Simulation summary

Compound  Space group  Case  Functional  Remark  Result
Cl-terminated Si(100)-(2×1), one Cl per dimer atom  -  etch step (*Si)SiCl3 + *Si-Cl → *Si-*Si + SiCl4(g), where the two that stay were already bonded before the step (SiCl4 leaving, with a neighbour's Cl; once the site has reacted with 2 HCl), 1.18 nm² cell  transition-state theory on rev-vdW-DF2//r2SCAN+rVV10  r2SCAN+rVV10 missed its lab check on barriers; includes the strain of a crowded layer  log10 of the rate constant of crossing the barrier in s⁻¹ (25 °C) -8.4; log10 of the rate constant of crossing the barrier in s⁻¹ (250 °C) 1.0; log10 of the rate constant of crossing the barrier in s⁻¹ (600 °C) 6.1
amorphous In-Ga-Zn oxide (In:Ga:Zn = 3:1:2)  -  mean spectrum of 8 random O atoms, defect-free, quenched sample 2, 1 eV broadening, energy scale calibrated to ZnO's measured peak  LAK with a full core hole on r2SCAN geometries  not checked against measurements; a learned potential made the glass  peak cross-section of the O K-edge absorption (1st of 2 peaks) 0.96 Mb; peak cross-section of the O K-edge absorption (2nd of 2 peaks) 0.79 Mb
conversion of adsorbed MoO2Br2 and adsorbed silicon into adsorbed MoO2Br and adsorbed SiBr on Mo(110)  -  -  rev-vdW-DF2  this method missed its lab check; a lower path, on which other bonds change too, may exist  activation barrier from the separately adsorbed reactants 1.20 eV
gas-phase reaction TiF2 → TiF + F  -  -  CCSD(T)//PBE0-D3(BJ)  -  bond dissociation enthalpy at 298 K 631.9 kJ/mol
TaSi2 (tantalum disilicide)  P6_222  vacancy-mediated magnesium diffusion, on Si's site, paired with a vacancy of Si  PBEsol on r2SCAN geometries  not checked against measurements  solute-vacancy binding energy (positive if they attract) 0.09 eV
Ru(0001) (clean surface)  -  full inhibitor layer of 1,3-dimethylimidazol-2-ylidene (bound by IMe → C5H7N2* + ½ H2), 1.57 nm² cell, 3.8 molecules per nm²  optB88-vdW//r2SCAN+rVV10  r2SCAN+rVV10 missed its lab check on layers' densities and losses  mean reaction energy per molecule -1.89 eV; reaction energy of putting back the most weakly held molecule -0.69 eV
pristine surface of amorphous InGaZnO4  -  C atom (in C4H10Al; bonded to 2 H, C and Al; C-C 1.54 Å, C-Al 1.99 Å) of reacted AlEt3 (split into C4H10Al (on O) and C2H5 (on Ga)), coverage 0.86 per nm²  HSE06 ΔSCF on r2SCAN+rVV10 geometries  its lab check passed, but had no case like this; one small patch, and a learned potential made the glass; other products may be lower  core-level C 1s binding energy (from the vacuum level of the adsorbate-free surface, calibrated to one measured line) 289.01 eV
polar Pca2₁ ZrO2 containing Bi on 12.5% of cation sites together with compensating O-site vacancies on 3.12% of O sites  -  stress-free, one quasi-random Zr28Bi4O62 cell  LDA  not checked against measurements  mean optical permittivity 5.70